First-principles data

r2SCAN+rVV10 run on Cs2NiSe4 [C2/m] finished: formation energy = -0.8 eV per atom
r2SCAN+rVV10 run on GdH2Br [R-3m] finished: volume = 16 Å³ per atom